Simulation summary

| Crystal | Space group | Functional | Magnetic moment [μB/atom] |
|---|---|---|---|
| SnMgNa2Si4O12 | #5 | DFT-r2SCAN | 0.00 |
| CuMg2AlTe4 | I-4 | HSEsol | 0.00 |
| MoV2O8 | #164 | r2SCAN+D4 | 0.00 |
| Ga24Zn3N27H2 | #160 | DFT-r2SCAN | 0.00 |
| PdNiW | #59 | DFT-r2SCAN | 0.00 |
| Ac5Ba2As3S4 | #139 | DFT-r2SCAN | 0.00 |
| SrNiRhGa2 | P4/nmm | DFT (LDA) | 0.00 |
| Be2Pt3Th | #191 | DFT-PBEsol | 0.00 |